First-principles data

C10H12CdO8 (C2/c) | r2SCAN+rVV10 shifted to the HSE06 gap | refractive index at 589 nm normal to the ab plane: 1.66 | index of refraction along b at a wavelength of 589 nm: 1.72 | a-axis refractive index at 589 nm: 1.82
FeAlO3 (Pna21) | r2SCAN+U shifted to the HSE06 gap | a-axis refractive index at 589 nm: 2.09 | index of refraction along b at a wavelength of 589 nm: 2.06 | refractive index along the c axis at 589 nm: 2.05
TlF5 (Cm) | r2SCAN+rVV10 shifted to the HSE06 gap | principal index of refraction at λ = 589 nm with vibration direction 11° from c: 1.54 | index of refraction along b at a wavelength of 589 nm: 1.65 | real part of the refractive index at 589 nm with the electric field 34° off the a axis: 1.75
triclinic C11H13CrNO5S (P-1, #2) | r2SCAN+rVV10 shifted to the HSE06 gap | principal index of refraction at λ = 589 nm with vibration direction 53° from c: 1.89 | principal index of refraction at λ = 589 nm with vibration direction 43° from c: 1.96 | 589 nm refractive index along an indicatrix axis inclined at 38° to b: 2.19
YbInBr3 (Cmcm) | r2SCAN+rVV10 shifted to the HSE06 gap | a-axis refractive index at 589 nm: 2.25 | index of refraction along b at a wavelength of 589 nm: 2.21 | refractive index along the c axis at 589 nm: 2.18
trigonal Cs3Bi2Br6Cl3 (P-3m1, #164) | r2SCAN+rVV10 shifted to the HSE06 gap | ordinary index no at 589 nm (E ⊥ c): 2.12 | refractive index along the c axis at 589 nm: 2.10
triclinic C11H6ClMnO4S (P-1, #2) | r2SCAN+rVV10 shifted to the HSE06 gap | principal index of refraction at λ = 589 nm with vibration direction 42° from c: 1.82 | real part of the refractive index at 589 nm with the electric field 36° off the a axis: 1.94 | principal index of refraction at λ = 589 nm with vibration direction 48° from c: 2.06
tetragonal LiCeOTe (P4/nmm, #129) | r2SCAN shifted to the HSE06 gap | ordinary index no at 589 nm (E ⊥ c): 2.29 | refractive index along the c axis at 589 nm: 2.23
monoclinic Cs2PbZn2S4 (C2/m, #12) | r2SCAN+rVV10 shifted to the HSE06 gap | principal index of refraction at λ = 589 nm with vibration direction 31° from c: 2.39 | index of refraction along b at a wavelength of 589 nm: 2.47 | real part of the refractive index at 589 nm with the electric field 11° off the a axis: 2.52
triclinic C16H20Cl2NiO10 (P-1, #2) | r2SCAN+rVV10 shifted to the HSE06 gap | real part of the refractive index at 589 nm with the electric field 47° off the a axis: 1.50 | 589 nm refractive index along an indicatrix axis inclined at 34° to b: 1.78 | principal index of refraction at λ = 589 nm with vibration direction 43° from c: 1.86
Pt3IrO8 (P63mc) | r2SCAN shifted to the HSE06 gap | ordinary index no at 589 nm (E ⊥ c): 2.55 | refractive index along the c axis at 589 nm: 2.10
triclinic C4H6Ag2F6O7S2 (P-1, #2) | r2SCAN+rVV10 shifted to the HSE06 gap | refractive index (589 nm, nearly ⊥ ab plane): 1.58 | 589 nm refractive index along an indicatrix axis inclined at 42° to b: 1.61 | real part of the refractive index at 589 nm with the electric field 35° off the a axis: 1.62
trigonal CsLaMgI6 (P312, #149) | r2SCAN shifted to the HSE06 gap + SOC | ordinary index no at 589 nm (E ⊥ c): 1.95 | refractive index along the c axis at 589 nm: 1.90
orthorhombic CdPa2O6 (Immm, #71) | r2SCAN shifted to the HSE06 gap | a-axis refractive index at 589 nm: 2.27 | index of refraction along b at a wavelength of 589 nm: 2.27 | refractive index along the c axis at 589 nm: 2.33
rhombohedral Li2PaNpO6 (R-3, #148) | r2SCAN shifted to the HSE06 gap | ordinary index no at 589 nm (E ⊥ c): 2.08 | refractive index along the c axis at 589 nm: 2.11
Sr2ZnMoO6 (I4/m) | r2SCAN shifted to the HSE06 gap | ordinary index no at 589 nm (E ⊥ c): 2.31 | refractive index along the c axis at 589 nm: 2.30
monoclinic ScCl3·6H2O (P21/c, #14) | r2SCAN+rVV10 shifted to the HSE06 gap | principal index of refraction at λ = 589 nm with vibration direction 36° from c: 1.56 | index of refraction along b at a wavelength of 589 nm: 1.58 | real part of the refractive index at 589 nm with the electric field 44° off the a axis: 1.66
Ca2MnN3 (P-1) | r2SCAN shifted to the HSE06 gap | real part of the refractive index at 589 nm with the electric field 13° off the a axis: 2.69 | principal index of refraction at λ = 589 nm with vibration direction 42° from c: 3.31 | 589 nm refractive index along an indicatrix axis inclined at 44° to b: 3.48
monoclinic Cs5S2F (C2/c, #15) | r2SCAN+rVV10 shifted to the HSE06 gap | real part of the refractive index at 589 nm with the electric field 19° off the a axis: 1.93 | principal index of refraction at λ = 589 nm with vibration direction 16° from c: 1.98 | index of refraction along b at a wavelength of 589 nm: 1.99
rhombohedral Rb2PbPu3O12 (R-3m, #166) | r2SCAN shifted to the HSE06 gap | ordinary index no at 589 nm (E ⊥ c): 2.33 | refractive index along the c axis at 589 nm: 2.18
trigonal Pb2CdBr6 (P-3, #147) | r2SCAN+rVV10 shifted to the HSE06 gap | ordinary index no at 589 nm (E ⊥ c): 2.31 | refractive index along the c axis at 589 nm: 2.21
C15H14FNO4 (Pc) | r2SCAN+rVV10 shifted to the HSE06 gap | principal index of refraction at λ = 589 nm with vibration direction 20° from c: 1.63 | real part of the refractive index at 589 nm with the electric field 32° off the a axis: 1.74 | index of refraction along b at a wavelength of 589 nm: 1.79
orthorhombic Cs3KS4 (Immm, #71) | r2SCAN+rVV10 shifted to the HSE06 gap | a-axis refractive index at 589 nm: 1.82 | index of refraction along b at a wavelength of 589 nm: 2.04 | refractive index along the c axis at 589 nm: 1.82
Cs2Cr2UO9(NO3)2 (P-1) | r2SCAN shifted to the HSE06 gap | real part of the refractive index at 589 nm with the electric field 37° off the a axis: 1.79 | principal index of refraction at λ = 589 nm with vibration direction 43° from c: 1.86 | 589 nm refractive index along an indicatrix axis inclined at 36° to b: 1.93